First-principles data

At the HSE06 level, substitutional Co on the Si site (Co_Si) in 4H-SiC (4H polytype, charge 0, spin 1/2, on the hexagonal site of Si, about Cs symmetry, nucleus: C with 3 Si at 1.88 to 1.90 Å and 1 Co at 1.93 Å, 1.93 Å from the atom with the most spin) (remark: may be spin-contaminated) shows an isotropic ¹³C hyperfine coupling constant of -44.3 MHz, an anisotropic ¹³C HFC A_aniso (A∥ = A_iso + 2A_aniso) of -16.1 MHz, a spin density integrated over the atom's Voronoi cell of -0.180 electrons, a N_s↑ − N_s↓ in the atom's PAW sphere of -0.010 electrons and a net p-electron spin within the atom's projector augmented-wave sphere of -0.108 electrons.
At the DD-PBE0 on HSE06 geometries level, a substitutional N atom (N_C) in cubic diamond (C) (charge 0, spin 1/2, about C3v symmetry, nucleus: C with 4 C at 1.53 to 1.55 Å, 2.35 Å from the atom with the most spin, mean of 3 alike) shows an isotropic ¹³C hyperfine coupling constant of 35.4 MHz, an anisotropic ¹³C HFC A_aniso (A∥ = A_iso + 2A_aniso) of 2.99 MHz and a spin density integrated over the atom's Voronoi cell of 0.029 electrons.